Simulation summary

Task: estimate the r2SCAN+U result for FeIn2SnO6 (P1).
Answer: electron density-of-states effective mass 0.24 m0, effective DOS Nc (T = 300 K) 2.9e+18 per cm³, gap to the next-higher conduction band in the same spin channel 2.97 eV, hole density-of-states effective mass 29 m0, Nv at 300 K 3.9e+21 per cm³ and E(VB) − E(VB−1) in the spin channel of the valence-band maximum 1.12 eV

Q: What does r2SCAN+rVV10 give for Na2TlBiCl6 (R3)?
A: The electron density-of-states effective mass is 12 m0, the effective DOS Nc (T = 300 K) is 1e+21 per cm³, the energy separation between the two lowest conduction bands is 0.02 eV, the mh* is 1.9 m0, the hole density-of-states effective mass is 1.8 m0 and the Nv at 300 K is 5.9e+19 per cm³.

Q: What does r2SCAN+rVV10 give for Cs2CoS2 (Ibam)?
A: The electron density-of-states effective mass is 6.1 m0, the effective DOS Nc (T = 300 K) is 3.8e+20 per cm³, the gap to the next-higher conduction band in the same spin channel is 0.00 eV, the mh* is 3.8 m0, the hole density-of-states effective mass is 7.2 m0 and the Nv at 300 K is 4.8e+20 per cm³.

Task: estimate the r2SCAN+rVV10 result for TlIO2Cl2 (Cmcm).
Answer: electron density-of-states effective mass 1.4 m0, effective DOS Nc (T = 300 K) 4e+19 per cm³, energy separation between the two lowest conduction bands 1.51 eV, mh* 0.53 m0, hole density-of-states effective mass 1.5 m0 and Nv at 300 K 4.6e+19 per cm³

Task: estimate the DFT (r2SCAN) result for Li2Pb2CuB4O10 (C2/c).
Answer: electron density-of-states effective mass 20 m0, effective DOS Nc (T = 300 K) 2.2e+21 per cm³, gap to the next-higher conduction band in the same spin channel 1.14 eV, mh* 36 m0, hole density-of-states effective mass 15 m0 and Nv at 300 K 1.4e+21 per cm³

Q: What does DFT (r2SCAN) give for K2Li2CeS4 (C2/m)?
A: The electron density-of-states effective mass is 29 m0, the effective DOS Nc (T = 300 K) is 3.9e+21 per cm³, the energy separation between the two lowest conduction bands is 0.00 eV, the mh* is 2.7 m0, the hole density-of-states effective mass is 3.5 m0 and the Nv at 300 K is 1.7e+20 per cm³.

Q: What does r2SCAN+rVV10 give for Au2Cl3 (Fdd2)?
A: The electron density-of-states effective mass is 5.5 m0, the effective DOS Nc (T = 300 K) is 3.2e+20 per cm³, the gap to the next-higher conduction band in the same spin channel is 0.05 eV, the mh* is 3.7 m0, the hole density-of-states effective mass is 4.3 m0 and the Nv at 300 K is 2.2e+20 per cm³.

Q: What does DFT (r2SCAN) give for Na2Pa2O5Cl2 (I4/mmm)?
A: The electron density-of-states effective mass is 7.7 m0, the effective DOS Nc (T = 300 K) is 5.3e+20 per cm³, the energy separation between the two lowest conduction bands is 0.07 eV, the mh* is 0.97 m0, the hole density-of-states effective mass is 3.1 m0 and the Nv at 300 K is 1.3e+20 per cm³.